Simulation summary

1. isolated slab with 8 metal-atom layers built from bulk non-polar Pbcn HfO2 in the (011) orientation, indexed on a 4.9 × 5.7 × 5.2 Å cell, bare: one-shot HSE06 on r2SCAN+rVV10 orbitals and geometries (remark: this method missed its lab check; the k-mesh can miss a band edge) ionisation energy (from the bulk band edge, mean of both faces) 8.77 eV
2. free-standing (-111) slab of monoclinic (P21/c) ZrO2 with 5 cation layers, with 4 × (O replaced by 2 F) on each face per 44 Å² cell: one-shot HSE06 on r2SCAN+rVV10 orbitals and geometries (remark: not checked against measurements; the k-mesh can miss a band edge) ionisation energy (mean of both faces) 10.54 eV, electron affinity (mean of both faces) 5.05 eV, calculated band gap (counting any surface states) 5.49 eV
3. unsupported 4-cation-layer (001) slab cleaved from ferroelectric o-Hf0.5Zr0.5O2 (Pca21), polar axis c, Hf and Zr in alternate planes, with 1 × (OH⁻ added on the positive face and H⁺ added on the negative face) per 26 Å² cell: HSE06 on r2SCAN+rVV10 geometries (remark: this method missed its lab check; sensitive to the arrangement of H; the k-mesh can miss a band edge) ionisation energy (from the bulk band edge, polarization's positive face) 7.67 eV, ionisation energy (from the bulk band edge, polarization's negative face) 7.61 eV